First-principles data

Crystal  Space group  Method  Remark  ΔE_mix vs. Fm-3m YN and Fm-3m YP [meV per atom]
cubic Y4PN3  Pm-3m, No. 221  PET-OMat-S (machine-learned potential)  doubtful: the cell and its end members may not have kept one structure  281.7